Lu4Sc2RhO12 (P1, No. 1); MACE-MPA-0 (machine-learned potential) (remark: without LO-TO splitting); maximum zone-center phonon frequency (no LO-TO splitting) 601 1/cm
KNaMnCl6 (P312, No. 149); MACE-MPA-0 (machine-learned potential) (remark: without LO-TO splitting); maximum zone-center phonon frequency (no LO-TO splitting) 309 1/cm
Cd6MnTe7 (R3m, No. 160); MACE-MPA-0 (machine-learned potential) (remark: without LO-TO splitting); maximum zone-center phonon frequency (no LO-TO splitting) 174 1/cm
Pd2Pt6Zr (Imm2); PET-MAD-S 1.6 (machine-learned potential) (remark: without LO-TO splitting); maximum zone-center phonon frequency (no LO-TO splitting) 199 1/cm
MnNi5 (Cmmm, No. 65); MACE-MPA-0 (machine-learned potential) (remark: without LO-TO splitting); maximum zone-center phonon frequency (no LO-TO splitting) 251 1/cm
MgSc2Fe (P4/mmm, No. 123), +2% biaxial strain in the (001) plane, other dimensions held; DFT-PBEsol (remark: without LO-TO splitting); maximum zone-center phonon frequency (no LO-TO splitting) 281 1/cm
Ta3W13 (Amm2, No. 38); EAM (force field) (remark: without LO-TO splitting); maximum zone-center phonon frequency (no LO-TO splitting) 228 1/cm
Ti3MoIn2 (Cmmm, No. 65); DFT-PBEsol (remark: without LO-TO splitting); maximum zone-center phonon frequency (no LO-TO splitting) 294 1/cm
Co2Ni3Si10 (Immm, No. 71); GFN1-xTB (tight binding) (remark: without LO-TO splitting); maximum zone-center phonon frequency (no LO-TO splitting) 367 1/cm
Cr7Si (Pm-3, No. 200); MACE-MPA-0 (machine-learned potential) (remark: without LO-TO splitting); maximum zone-center phonon frequency (no LO-TO splitting) 351 1/cm
Rb2AuBi (Cmcm); PET-OMat-S (machine-learned potential) (remark: without LO-TO splitting); maximum zone-center phonon frequency (no LO-TO splitting) 138 1/cm
Fe2Te (C2/m); PET-OMat-S (machine-learned potential) (remark: without LO-TO splitting); maximum zone-center phonon frequency (no LO-TO splitting) 273 1/cm
Pt6CdAl (P4/mmm, No. 123); DFT-PBEsol (remark: without LO-TO splitting); maximum zone-center phonon frequency (no LO-TO splitting) 254 1/cm
Hf4VCrN4 (Cm, No. 8); MACE-MPA-0 (machine-learned potential) (remark: without LO-TO splitting); maximum zone-center phonon frequency (no LO-TO splitting) 550 1/cm
Sr3PbH2 (Cmcm); DFT-PBEsol (remark: without LO-TO splitting); maximum zone-center phonon frequency (no LO-TO splitting) 969 1/cm
Ni4V2Ge5 (Ibam, No. 72); PET-OMat-S (machine-learned potential) (remark: without LO-TO splitting); maximum zone-center phonon frequency (no LO-TO splitting) 307 1/cm
In2AlP2As (I4/mmm); DFT-PBEsol (remark: without LO-TO splitting); maximum zone-center phonon frequency (no LO-TO splitting) 236 1/cm
Ta3NbN4 (Imm2, No. 44); PET-OMat-S (machine-learned potential) (remark: without LO-TO splitting); maximum zone-center phonon frequency (no LO-TO splitting) 619 1/cm
Rb2AgCoCl6 (P-3m1, No. 164); DFT-PBEsol (remark: without LO-TO splitting); maximum zone-center phonon frequency (no LO-TO splitting) 332 1/cm
IrRu8 (I4/mmm); SevenNet-l3i5 (machine-learned potential) (remark: without LO-TO splitting); maximum zone-center phonon frequency (no LO-TO splitting) 221 1/cm
Rh4Zn3As (I4/mmm, No. 139); PET-MAD-S 1.6 (machine-learned potential) (remark: without LO-TO splitting); maximum zone-center phonon frequency (no LO-TO splitting) 251 1/cm
C8H6F3NO (P-1), at 4.5 GPa; r2SCAN+D3(BJ) (remark: without LO-TO splitting); maximum zone-center phonon frequency (no LO-TO splitting) 3458 1/cm
SrPbZn2Cl8 (I-4, No. 82); PET-OMat-S (machine-learned potential) (remark: without LO-TO splitting); maximum zone-center phonon frequency (no LO-TO splitting) 268 1/cm
MgCdO2 (P4/nmm, No. 129); DFT-PBEsol (remark: without LO-TO splitting); maximum zone-center phonon frequency (no LO-TO splitting) 552 1/cm